Q: What does DD-PBE0 on HSE06 geometries give for Mn on Ga's site next to interstitial N in wurtzite GaN in P63mc (charge -1, spin 2, about Cs symmetry, nucleus: Ga with 4 N at 1.92 to 1.96 Å, 3.07 Å from the atom with the most spin, mean of 2 alike)?
A: The C_Q(⁶⁹Ga) is -10.6 MHz and the net spin within the atom's Voronoi cell is 0.007 electrons.